Calculated properties

crystal; case; method; remark; Fermi level, counted upwards from the conduction band minimum, at which the ion takes two electrons and parts into a neutral O vacancy and a distant ion (charge +1) [eV]
one F atom replacing one O atom in amorphous In-Zn oxide (In:Zn atomic ratio 1:2); 3-fold O site, pre-defect bonds to Zn of 1.86/1.90/1.90 Å; r2SCAN; "a learned potential made the glass; not checked against measurements; one site in one model"; 0.60
one Cl atom replacing one O atom in amorphous Ga-Zn oxide (Ga:Zn atomic ratio 2:1); O site originally coordinated by two Ga at 1.83 and 1.84 Å and one Zn at 2.02 Å; HSE06 (relaxed in HSE06); "a learned potential made the glass; not checked against measurements; one site in one model; includes a lasting rearrangement of the glass"; 0.10
substitutional Cl at the O site in a-InGaZnO with In:Ga:Zn = 3:1:1; O site originally coordinated by Zn (2.07 Å) and three In (2.12, 2.16 and 2.22 Å); HSE06; "a learned potential made the glass; not checked against measurements; one site in one model"; 0.43
one F atom replacing one O atom in amorphous In-Ga oxide (In:Ga atomic ratio 1:5); at the oxygen position bound to gallium at 1.91, 2.06 and 2.07 Å and to indium at 2.33 Å before defect formation; HSE06 (relaxed in HSE06); "a learned potential made the glass; not checked against measurements; one site in one model"; 0.54
one F atom replacing one O atom in amorphous Ga-Zn oxide (Ga:Zn atomic ratio 1:1); O site originally coordinated by Ga (1.89 Å) and three Zn (1.94, 1.97 and 2.05 Å); DD-PBE0; "a learned potential made the glass; not checked against measurements; one site in one model; includes a lasting rearrangement of the glass"; -0.65
one F atom replacing one O atom in amorphous In-Ga oxide (In:Ga atomic ratio 3:1); in place of an O atom that was bonded to four In atoms at 2.13, 2.21, 2.31 and 2.64 Å; HISS; "a learned potential made the glass; not checked against measurements; one site in one model"; 1.23
substitutional F at the O site in a-InGaZnO with In:Ga:Zn = 3:1:2; averaged across sites; r2SCAN; "a learned potential made the glass; not checked against measurements; the sites that gave a value needn't be typical; some of the neutral vacancies are shallow in r2SCAN, and may ionise in a larger cell"; 0.79
one F atom replacing one O atom in amorphous In-Zn oxide (In:Zn atomic ratio 1:5); in place of an O atom that was bonded to four Zn atoms at 1.93, 1.99, 2.04 and 2.07 Å; HISS; "a learned potential made the glass; not checked against measurements; one site in one model"; 1.36